When the InN(112̄0) [P6₃mc]/BP(111)A [F4̄3m] interface, fit 2 is calculated with r2SCAN+rVV10, the work of separation is 2.66 J/m², the shortest distance across is 1.39 Å and the interface dipole is 0.283 eV.
We ran r2SCAN+rVV10 on the WSTe/WSeS vdW heterojunction and found that its binding energy is 18.3 meV/Å², its spacing is 3.65 Å and its interface dipole is -0.121 eV.
We ran r2SCAN+rVV10 with HSE06 band edges on Immm V3B4(001) on I-4 ZnAl2Se4(100) (remark: this method failed a lab check: a barrier's change between two metals on one substrate) and found that its electron barrier is 1.66 eV and its hole barrier is 1.57 eV.
When BaHf0.75Ti0.25O3/LaAl0.5Lu0.5O3 on PrScO3(001) is calculated with a dielectric-dependent hybrid + spin-orbit coupling (remark: this method failed a lab check: barrier for electrons), the electron barrier from the first layer into the second is 2.30 eV.
When the CsF(100) [Fm3̄m]/SnO₂(100) [P4₂/mnm] interface is calculated with r2SCAN+rVV10, the work of separation is 0.186 J/m², the shortest distance across is 3.18 Å and the interface dipole is -0.309 eV.
When the Mg₂Si(110) [Fm3̄m]/ZnTe(110) [F4̄3m] interface is calculated with r2SCAN+rVV10, the work of separation is 1.31 J/m², the shortest distance across is 2.42 Å and the interface dipole is -0.435 eV.
When Fm-3m NaCl(100) on Fm-3m LiF(100) is calculated with r2SCAN+rVV10 with HSE06 band edges, the valence offset (film less substrate) is 2.48 eV and the conduction offset (film less substrate) is -2.69 eV.
We ran r2SCAN+rVV10 on the PbS(100) [Fm3̄m]/SiS₂(010) [Ibam] interface and found that its work of separation is 0.235 J/m², its shortest distance across is 3.41 Å and its interface dipole is 0.0512 eV.
When amorphous Al0.7Sn0.3O1.2N0.3 on GaN is calculated with dielectric-dependent PBE0 (remark: a learned potential made the glass), the calculated insulator gap is 3.92 eV.
When the Mo(110)–Mo₂N(100) interface is calculated with r2SCAN+rVV10, the work of separation is 4.50 J/m², the work of adhesion (at most twice the metal's surface energy) is 4.50 J/m², the contact angle is 70.5 degrees and the spacing is 2.22 Å.
We ran r2SCAN with HSE06 band edges on a Ba contact to BAs(110) (remark: this method failed a lab check: a barrier's change between two contacts on one III–V crystal; this method failed a lab check: a barrier's change between two nitrides or other such compounds on Si or Ge) and found that its electron barrier is 1.42 eV and its hole barrier is 0.342 eV.
We ran r²SCAN on GaSbO4 (I41md) and found that its shear modulus is 110 GPa and its Young's modulus is 283 GPa.
When HfO₂(001) [Pbca] on CsCuO(100) [Cmcm] is calculated with r2SCAN+rVV10 with HSE06 band edges, the valence offset (film less substrate) is -3.33 eV and the conduction offset (film less substrate) is 0.492 eV.
When CoGaGe₂ (Cmcm) is calculated with r²SCAN, the bulk modulus is 118 GPa.
When the PbI₂/GaSe vdW heterojunction is calculated with r2SCAN+rVV10 with HSE06 band edges, the electron barrier from the lower sheet into the upper is -0.897 eV.
When Pd2Si on Ge(110) is calculated with r²SCAN, the interface energy is 0.732 J/m².